Simulation summary

Task: estimate the HSE06 result for $\mathrm{Pd_{Si}}$ in 4H-SiC (P6$_{3}$mc) (4H polytype, charge +1, spin 1/2, on the hexagonal site of Si, about C3v symmetry, nucleus: C with 4 Si at 1.88 to 1.89 Å, 6.36 Å from the atom with the most spin, mean of 3 alike).
Answer: principal ¹³C hyperfine value (smallest in size) 6.49 MHz, principal ¹³C hyperfine value (middle in size) 6.55 MHz, principal ¹³C hyperfine value (largest in size) 10.4 MHz and core-polarization part of the isotropic ¹³C hyperfine coupling -1.20 MHz

Q: What does HSE06 give for $\mathrm{Pt_{C}}$ in diamond (C) (charge +1, spin 1/2, about C3v symmetry, nucleus: C with 4 C at 1.52 to 1.55 Å, 5.45 Å from the atom with the most spin, mean of 3 alike)?
A: The principal ¹³C hyperfine value (smallest in size) is 9.29 MHz, the principal ¹³C hyperfine value (middle in size) is 9.44 MHz, the principal ¹³C hyperfine value (largest in size) is 13.4 MHz and the core-polarization part of the isotropic ¹³C hyperfine coupling is -1.12 MHz.